Simulation summary

## Ag self-diffusion along the Σ17 (410)[001] symmetric tilt grain boundary in fcc Ag
r2SCAN results
remark: this method missed its lab check; may depend on the cell's width
activation energy in the easiest direction minus the bulk value: -1.24 eV

## diffusion of Pd along the fcc Au Σ5 (310)[001] symmetric tilt GB
RPBE results
remark: the same calculation in r2SCAN missed its lab check; may depend on the cell's width
activation energy in the easiest direction minus the bulk value: -0.40 eV
activation energy in the easiest direction minus the bulk value, plus the segregation energy: -0.37 eV